DFT results

DFT (r2SCAN) gives NaCo2InS4 in P-3m1 a magnetization M of 0.00 μB/atom. DFT-PBE gives Ta3Ni5 in P4/mmm a maximum on-site magnetic moment of 0.20 Bohr magnetons, a saturation magnetization of 0.04 T, a magnitude of the spin polarisation of the Fermi-level density of states of 8 % and an energy of the lowest non-ferromagnetic order relative to the ferromagnetic state of 0.0 meV per magnetic atom. DFT (r2SCAN) predicts that La4Cr3Os3O18 in Cm has a calculated E_gap of 0.86 eV. DFT-PBE predicts that K2OsO2Br4 in I4/mmm has a calculated E_gap of 1.66 eV.